Computed values

At the r2SCAN level, ScZn12 (I4/mmm) shows an energy below which phonons contribute half of the electrical resistivity at 77 K of 9.8 meV.

According to r2SCAN, lanthanum nickel borocarbide (LaNi2B2C) (I4/mmm) has an energy below which phonons contribute half of the electrical resistivity at 77 K of 17 meV.

At the r2SCAN level, Y2ZrN3 (P-3m1) shows an energy below which phonons contribute half of the electrical resistivity at 77 K of 22 meV.

According to r2SCAN, Sc8InS4 (I4/m) has an energy below which phonons contribute half of the electrical resistivity at 77 K of 15 meV.

At the r2SCAN level, ThNiSi (I41md) shows an energy below which phonons contribute half of the electrical resistivity at 77 K of 10 meV.

According to r2SCAN, Ti2Rh6B (Fm-3m) has an energy below which phonons contribute half of the electrical resistivity at 77 K of 18 meV.

At the PBEsol + spin-orbit coupling level, HfGeSe (P4/nmm) shows an energy below which phonons contribute half of the electrical resistivity at 77 K of 16 meV.

At the r2SCAN level, La10Sn4O3 (I4/mmm) shows an energy below which phonons contribute half of the electrical resistivity at 77 K of 9.2 meV.

According to r2SCAN, DyAuIn (P-62m) has an energy below which phonons contribute half of the electrical resistivity at 77 K of 7.1 meV.

According to PBEsol + spin-orbit coupling, SrPt4Ge12 (Im-3) has an energy below which phonons contribute half of the electrical resistivity at 77 K of 9.1 meV.

According to r2SCAN, La3Ni4Ga2 (C2/m) has an energy below which phonons contribute half of the electrical resistivity at 77 K of 9.6 meV.

At the r2SCAN level, SrNi2Si (Pmmn) shows an energy below which phonons contribute half of the electrical resistivity at 77 K of 17 meV.